Calculated properties

Q: What does MACE-MPA-0 (machine-learned potential) give for ordered K2.5Na0.5AuO in I4/mmm?
A: The shear modulus (Hill average) is 11.99 GPa, the Young's modulus (Hill average) is 30.28 GPa and the highest zone-centre vibration of the computed cell is 327.5 cm⁻¹.